First-principles data

Heusler TiRu2Ga in Fm-3m, No. 225 was studied in r2SCAN, where its K0 equals 232 GPa.

Within r2SCAN, CrW3C2N2 in P3m1 is found to have an E_f of -0.2 eV atom⁻¹.

Na4Cr3NiO8 in P2/m was studied in r2SCAN, where its computed E_CBM − E_VBM over the mesh k-points only (may exceed the true Eg, taken as 0 if below 0.1 eV) equals 0.00 eV.

Ba2MgUO6 in Fm-3m was studied in PBEsol, where its V/N equals 15 A^3/atom.

AlBr2I in C2/m, No. 12 was studied in MACE-MPA-0+D3(BJ) (machine-learned potential), where its K0 equals 19 GPa.

Within rMS-RPBEl, cubic PdS2 (at 4 GPa) is found to have a reflectance at 589 nm of 20.50 %, a refractive index n (λ = 589 nm) of 2.469, an absorption index k at 589 nm of 0.624, a refractive index n (λ = 193 nm) of 1.988 and an absorption index k at 193 nm of 1.142.

Within PET-MAD-S 1.6 (machine-learned potential), LaV2Si2C in P4/mmm, No. 123 is found to have an E_f of -0.7 eV atom⁻¹.

Within HSE06+D3, C3H9ClSn in P2_1/m, No. 11 is found to have a computed band gap of 6.0 eV.

Co2Pd7 in P-31m, No. 162 was studied in SCAN+rVV10, where its electronic density of states near the Fermi level (within about 0.2 eV) equals 0.741 states/eV per atom, its spin polarisation of the electronic states near the Fermi level equals -53.52 % and its largest atomic spin magnetic moment equals 2.193 Bohr magnetons.

Within PBEsol, Cr2Pd3Ir3 in Fmmm, No. 69 is found to have a net spin moment of 0.4 μB per atom.

C2N4O4Te3 in C2/c (+1.2% uniaxial strain along [010]) was studied in TM, where its computed lowest direct bandgap equals 0.855 eV.

Within r2SCAN, NbTa5Mo6 in Immm, No. 71 (at 6 GPa) is found to have a largest Nb–ligand distance in the first coordination shell of 2.760 Å and a change in cell volume of -2.396 %.

Within PBEsol, Rb2CaSe2O8 in R-3m (on the lattice of Rb2PbSe2O8) is found to have an isotropic shear modulus μ (Hill approximation) of 14.73 GPa, a modulus of elasticity (Hill average) of 38.09 GPa, a second-order elastic constant C11 of 53.84 GPa, a second-order elastic constant C12 of 28.52 GPa and a second-order elastic constant C13 of 14.63 GPa.

Cu2HgGeS3Se in Cm was studied in AM05, where its E_f equals -0.3 eV atom⁻¹.

Within HSE06, K2MoOCl5 in I4mm is found to have a computed band gap of 2.6 eV.

Within HSE06, Ge2S5 in C2/m, No. 12 is found to have an average first-shell bond length around the S site of 2.489 Å.